DFT results

Calculations on the AgIn$_{4}$ (1 0 0) surface (space group I4/m) (3.4 Å thick film) with PBEsol yield a work function of 4.04 eV.
With PBEsol, we obtain for the Ba$_{2}$RuO$_{2}$Se$_{2}$ (0 1 0) surface (space group C2/m) (8.0 Å thick film) a work function of 3.12 eV.
With BLYP, we obtain for the La$_{2}$IrPd (1 1 0) surface (space group P4/mmm) (10.1 Å thick film) a work function of 1.67 eV.
With BEEF-vdW, we obtain for the Sr$_{2}$Ag (0 0 1) surface (space group C2/m) (22.5 Å thick film) a work function of 2.72 eV.